Simulation summary

Within r²SCAN with HSE06 band edges, Pr substituting for K in BF2KO [P2_1/c] (at (0.35, 0.72, 0.85), Wyckoff 4e, for the growth condition that minimizes the defect's E_f) (remark: further charges may be stable) is found to have a formation energy (charge +1, Fermi level at VBM) of -0.98 eV.
N substituting for O in O12WY6 [R-3] (18f position, fractional coordinates 0.04, 0.18, 0.89, synthesis conditions most favouring the defect) was studied in r²SCAN with HSE06 band edges, where its formation energy (charge 0, Fermi level at VBM) equals 2.68 eV.
Within r²SCAN with HSE06 band edges, Co on Ti's site in NaNdTiO4 [P4/nmm] (in the growth that favours it most) (remark: further charges may be stable; The perfect crystal gains by a distortion that a defect or a carrier set off in another calculation, so it is probably unstable at 0 K, and these numbers are for the undistorted form) is found to have a formation energy (charge +1, Fermi level at VBM) of -0.31 eV.
Within r²SCAN+rVV10 with HSE06 band edges, Mn substituting for Zn in ordered Cd0.75Zn0.25Se [P-43m] (at the chemical potential limit most favorable to the defect) is found to have a formation energy (charge +2, Fermi level at VBM) of 0.68 eV, a formation energy (charge +1, Fermi level at VBM) of 0.09 eV and a formation energy (charge 0, Fermi level at VBM) of 0.04 eV.
Cl substituting for O in post-aragonite barium carbonate (at (0.25, 0.55, 0.63), Wyckoff 4e, for the growth condition that minimizes the defect's E_f) was studied in r²SCAN with HSE06 band edges (remark: further charges may be stable), where its formation energy (charge +1, Fermi level at VBM) equals 0.11 eV.
F substituting for O in niobium dioxide [I4_1/a] (16f position, fractional coordinates 0.1, 0.4, 0.01, synthesis conditions most favouring the defect) was studied in r²SCAN with HSE06 band edges (remark: further charges may be stable), where its formation energy (charge +1, Fermi level at VBM) equals -0.64 eV and its formation energy (charge 0, Fermi level at VBM) equals 0.62 eV.
Pm substituting for In in indium antimonate [P2_1/c] (at the chemical potential limit most favorable to the defect) was studied in r²SCAN with HSE06 band edges, where its formation energy (charge +1, Fermi level at VBM) equals 0.50 eV and its formation energy (charge 0, Fermi level at VBM) equals 1.06 eV.
Within r²SCAN with HSE06 band edges, Fe substituting for Hf in CaHf4O12Sr3 [Pm] (2c site (0.49, 0.25, 0.97), most favorable growth conditions for this defect) is found to have a formation energy (charge +1, Fermi level at VBM) of -0.85 eV, a formation energy (charge 0, Fermi level at VBM) of 1.00 eV, a formation energy (charge -1, Fermi level at VBM) of 2.94 eV, a formation energy (charge -2, Fermi level at VBM) of 7.11 eV and a formation energy (charge -3, Fermi level at VBM) of 13.03 eV.